crystal & system & method & shortest bond from adsorbate C to surface Ir [Å] & C-H bond length within the adsorbate [Å] & C-C bond length within the adsorbate [Å] & C-O bond length within the adsorbate [Å] & O-H bond length within the adsorbate [Å] \\
\hline
CH3CHOH adsorbed on Ir(111) precovered with 1.9 (EtCp) per nm² & 1.61 nm² cell & rev-vdW-DF2 & 2.10 & 1.10 & 1.52 & 1.48 & 0.99 \\